Calculated properties

Calculations on a sheet of TiSn2S6 with hybrid DFT (HSE06) yield an electron affinity of 5.51 eV.
In experiments on the (110) surface of InSb (F-43m), the electron affinity is 4.59 eV (single crystal, (110) face, photoelectric threshold minus gap). With revTPSS, we obtain for zinc-blende indium antimonide (110) (thickness t = 11.6 Å) an electron affinity of 3.91 eV.
With optB88-vdW, we obtain for 2H-silicon carbide (10-10) [P6₃mc, hexagonal] (film thickness: 5.4 Å, termination: H) an electron affinity of 1.46 eV.
Calculations on the (100) surface of GeSiN2O [P21] (9.6 Å film) with PBE+D3(BJ) yield an electron affinity of 3.85 eV.
With hybrid DFT (HSE06), we obtain for a sheet of Na₂ReIBr₅ an electron affinity of 4.60 eV.
With MS2, we obtain for a sheet of ordered W₀.₅Mo₀.₅S₂ [Cm, monoclinic] (1-layer-thick film) an electron affinity of 4.16 eV.
With HSE06@PBE, we obtain for the (100) surface of AlTaO4 [I-4m2] (3.8 Å film) an electron affinity of 2.77 eV.
Calculations on the (100) surface of YAlO3 [Pnma] (5.3 Å film) with DFT (PBEsol) yield an electron affinity of 2.52 eV.
Calculations on rutile germania (001) [P4₂/mnm, tetragonal] (thickness t = 7.3 Å) with HSE06@PBE yield an electron affinity of 6.49 eV.
Calculations on cubic scandium nitride (110) (thickness t = 12.8 Å) with DFT (PBEsol) yield an electron affinity of 3.23 eV.
With HSEsol, we obtain for the (100) face of BaZnOS (barium zinc oxysulfide) [Cmcm, orthorhombic] (thickness t = 9.8 Å) an electron affinity of 2.12 eV.
Calculations on 2H-Si₀.₅Ge₀.₅ (11-20) (film thickness: 5.9 Å, termination: H) with rev-vdW-DF2 yield an electron affinity of 2.96 eV.
Calculations on a sheet of BiTeI (bismuth telluroiodide) (in-plane strain εxx = εyy = +0.75%) with PBE+D3(BJ) (remark: doubtful) yield an electron affinity of 4.27 eV.
With PBE+U, we obtain for TiIrO₄ (010) [P2₁/c, monoclinic] (thickness t = 9.7 Å) an electron affinity of 6.13 eV.
Calculations on a (0001) film of CdSnO₃ (cadmium metastannate) (≈15-Å-thick layer with the outermost Cd substituted by Sr, indices in the ordered crystal's lattice basis) with WC yield an electron affinity of 1.53 eV.
With DFT (LDA), we obtain for a sheet of InGa₅Se₆ [Cm, monoclinic] (2-layer-thick film) (remark: doubtful) an electron affinity of 4.40 eV.
With DFT (PBE), we obtain for a (110) film of LiZnP (lithium zinc phosphide) (approximately 14 Å thick, with Ag on the outermost Li sites) an electron affinity of 3.95 eV.
Calculations on the (0001) surface of Rh2O3 [R-3c] (6.9 Å film) with optB88-vdW yield an electron affinity of 4.79 eV.
Calculations on the (11-20) surface of GaAl2PAs2 [P3m1] (7.9 Å film) with PBE+D3(BJ) yield an electron affinity of 4.21 eV.
With DFT (LDA), we obtain for SnGeSiN₄ (010) [P2₁/m, monoclinic] (thickness t = 7.8 Å) an electron affinity of 5.71 eV.
With DFT (LDA), we obtain for a sheet of SnBiSbTe₄ [R3m, rhombohedral] (2-layer-thick film) (remark: doubtful) an electron affinity of 4.63 eV.
Calculations on the (11-20) surface of Sn2SeTe [R-3m] (4.3 Å film) with DFT (PBEsol) yield an electron affinity of 3.76 eV.
In experiments on CdTe (cubic, F-43m), the electron affinity is 4.28 eV. With DFT (PBEsol), we obtain for wurtzite cadmium telluride (10-10) [P6₃mc, hexagonal] (thickness t = 12.1 Å) an electron affinity of 4.17 eV.
With DFT (LDA), we obtain for a sheet of BiSb3S3Te3 [Cm] (1 layer) (remark: doubtful) an electron affinity of 5.06 eV.